Calculated properties

Calculations on the (110) surface of Ta4WMo5 (P4/mmm) (4.5 Å film) with DFT-r2SCAN yield a surface energy σ of 3.03 J/m2. With DFT-r2SCAN, we obtain for a (110) slab of tetragonal intermetallic Mg4Rh5Zn (P4/mmm, no. 123) (4.3-Å-thick slab) a surface energy σ of 1.67 J/m2. Calculations on a (110) slab of tetragonal intermetallic V4MnAl (P4/mmm, no. 123) (8.4-Å-thick slab) with DFT-r2SCAN yield a surface energy σ of 2.48 J/m2. Calculations on the (100) surface of Cs2TlCl5 (I4mm) (7.7 Å film) with SOGGA (remark: doubtful: it includes the strain energy of another functional's geometry) yield a surface energy σ of 0.08 J/m2. Calculations on a (11-20) slab of rhombohedral hafnium carbide (Hf3C2) (R-3m, no. 166) (8.2-Å-thick slab) with PET-OMAD-S (machine-learned potential) yield a surface energy σ of 2.81 J/m2. Calculations on a (010) slab of monoclinic hafnium tantalum molybdenum carbide (HfTa2MoC4) (C2/m, no. 12) (7.9-Å-thick slab) with PET-OMAD-S (machine-learned potential) yield a surface energy σ of 3.28 J/m2. With DFT-PBEsol, we obtain for the (11-20) surface of RuRhCoAl (P3m1) (6.8 Å film) a surface energy σ of 2.54 J/m2. Calculations on a (110) slab of cubic intermetallic RhPdNiAl (F-43m, no. 216) (4.2-Å-thick slab) with DFT-HSE06 (remark: doubtful: it includes the strain energy of another functional's geometry) yield a surface energy σ of 1.51 J/m2. Calculations on a (010) slab of monoclinic AgGaSTe (Cc, no. 9) (12.7-Å-thick slab) with mBEEF (remark: doubtful: it includes the strain energy of another functional's geometry) yield a surface energy σ of 0.25 J/m2. With DFT-r2SCAN, we obtain for a (100) slab of orthorhombic cesium potassium cadmium fluoride (CsK2CdF5) (Immm, no. 71) (8.7-Å-thick slab) a surface energy σ of 0.33 J/m2. With MACE-MPA-0 (machine-learned potential), we obtain for the (001) surface of Ti4Nb3 (I4/mmm) (11.1 Å film) a surface energy σ of 2.32 J/m2. With r2SCAN+SOC, we obtain for the (110) surface of MgZr3Ti2 (P4/mmm) (6.4 Å film) (remark: doubtful: it includes the strain energy of another functional's geometry) a surface energy σ of 1.61 J/m2. Calculations on a (10-11) slab of trigonal CoAs2O6 (P-31m, no. 162) (12.1-Å-thick slab) with DFT-r2SCAN (remark: not the ground state) yield a surface energy σ of 1.02 J/m2. With DFT-HSE06, we obtain for a (110) slab of cubic intermetallic RuFeRhGa (F-43m, no. 216) (8.4-Å-thick slab) (remark: doubtful: it includes the strain energy of another functional's geometry) a surface energy σ of 2.33 J/m2. With TM, we obtain for the (010) surface of SrBiO2Cl (P21/m) (4.2 Å film) (remark: doubtful: it includes the strain energy of another functional's geometry) a surface energy σ of 0.53 J/m2. Calculations on a (010) slab of monoclinic intermetallic MnFe4PtNi2 (Cm, no. 8) (5.4-Å-thick slab) with DFT (LDA) (remark: doubtful: it includes the strain energy of another functional's geometry) yield a surface energy σ of 2.95 J/m2. With HSE03, we obtain for the (10-10) surface of HfCu2Al (P63/mmc) (10.8 Å film) (remark: doubtful: it includes the strain energy of another functional's geometry) a surface energy σ of 2.33 J/m2. Calculations on a (11-20) slab of rhombohedral intermetallic YNi2CuGa4 (R-3m, no. 166) (6.1-Å-thick slab) with DFT-HSE06 (remark: doubtful: it includes the strain energy of another functional's geometry) yield a surface energy σ of 1.23 J/m2. With DFT-r2SCAN, we obtain for a (110) slab of tetragonal intermetallic Y5GaAl4 (P4/mmm, no. 123) (7.5-Å-thick slab) a surface energy σ of 1.20 J/m2. With DFT-HSE06, we obtain for the (001) surface of Fe5C2 (C2/c) (12.2 Å film) (remark: doubtful: it includes the strain energy of another functional's geometry) a surface energy σ of 1.82 J/m2. With rVV10, we obtain for the (11-20) surface of Rb2K2BeAs2 (R-3m) (14.2 Å film) (remark: doubtful: it includes the strain energy of another functional's geometry) a surface energy σ of 0.38 J/m2. With optB88-vdW, we obtain for a (100) slab of tetragonal calcium platinum aluminum silicide (CaPt2AlSi) (P4/nmm, no. 129) (4.1-Å-thick slab) (remark: doubtful: it includes the strain energy of another functional's geometry) a surface energy σ of 1.25 J/m2. Calculations on a (100) slab of tetragonal intermetallic RuCuAl4 (P4/nbm, no. 125) (11.9-Å-thick slab) with PET-OMAD-S (machine-learned potential) yield a surface energy σ of 1.79 J/m2. With r2SCAN+SOC, we obtain for a (100) slab of tetragonal intermetallic BaAgSn (P4/nmm, no. 129) (12.2-Å-thick slab) a surface energy σ of 0.59 J/m2.